Calculated properties

At the MGGAC level, a sheet of InCl3 shows an E_vac − E_VBM of 9.00 eV. According to PBEsol, CaGdLi2Pb2 (C2/m, no. 12) has an electronic density of states near the Fermi level (within about 0.4 eV) of 0.538 states/eV per atom, a spin polarization ratio near the Fermi energy of -23.30 % and a largest single-site spin moment (m_max) of 7.019 μ_B. At the r2SCAN level, Hf3MoC2Si2 (P3m1) shows an a-axis length of 3.245 Å and a c of 12.89 Å. According to rVV10, a neutral missing Te atom (VTe) (site 2 of 2) in Co2Te2ClBr (Pmm2, no. 25) (24 atoms/cell) (remark: doubtful) has an electronic density of states near the Fermi level (within about 0.4 eV) of 0.892 states/eV per atom. At the r2SCAN level, neutral Cu at an interstitial site (Cu_{i}) in CdZn5SeTe5 (P3m1, no. 156) (36-atom supercell, elemental reference states) shows an E_f of 2.49 eV. According to r2SCAN, a (010) slab of Mg2ZnSi (ca. 8 Å thick, in the ordered crystal's own setting, outermost Mg sites occupied by Ca) has an electronic density of states near the Fermi level (within about 0.2 eV) of 0.442 states/eV per atom. According to r2SCAN, the (100) Co4PtNi8 surface (C2/m, no. 12) (d_slab = 7.8 Å) has an average distance from each atom to its closest neighbor of 2.408 Å, a slab thickness between the outermost nuclei of 7.249 Å and a minimum interatomic distance of 2.340 Å. At the MACE-MPA-0 (machine-learned potential) level, Mg substituting for Zn (site 1 of 3) in Cd5Zn3Se6Te2 (R3m) (1 in 9) shows an energy of substitution of -1.16 eV.